Simulation summary

formula, symmetry, case, method, remark, result
W2C (tungsten semicarbide), P-31m, "O interstitial (O_i), in equilibrium with O2 at 1 bar, compound phases excluded", PBEsol on rescaled r2SCAN geometries, "not checked against measurements; beyond the dilute limit, so only a formal value", log10 of the solubility in O atoms per host atom (100 °C) -1.2
"Hg-doped GaAs (F-43m, 3.4×10²⁰ cm⁻³, 1.56% of Ga sites substituted)", -, "neutral dopants in a periodic supercell, undoped r2SCAN lattice parameters, without SOC", r²SCAN, not checked against measurements, energy of the conduction valley at L relative to the band edge (undoped host) 0.410 eV; change on doping in the energy of the conduction valley at L relative to the band edge 0.004 eV
cubic diamond (carbon), -, "O-vacancy complex (O_C–V_C), total magnetic moment 0 μB for q = +2 and 1 μB for q = +1", HSE, may be a broken-symmetry spin state; such values missed their lab check, "relaxation energy (charge +2, from the geometry of charge +1) 0.12 eV; Huang Rhys factor (charge +2, from the geometry of charge +1) 1.4; effective phonon energy (charge +2, along the +2/+1 configuration coordinate) 84 meV; relaxation energy (charge +1, from the geometry of charge +2) 0.12 eV; Huang Rhys factor (charge +1, from the geometry of charge +2) 1.4; effective phonon energy (charge +1, along the +2/+1 configuration coordinate) 87 meV"
dissociation of adsorbed cyclo[C(CH3)(SiH2)CHCHCHCH] into adsorbed cyclo[C(CH3)(SiH)CHCHCHCH] and adsorbed H on the Si-terminated (210) surface of HfSi (cell axes ordered b < c < a), -, -, optB88-vdW//rev-vdW-DF2, the same calculation in rev-vdW-DF2 missed its lab check, activation barrier from the adsorbed reactant 0.38 eV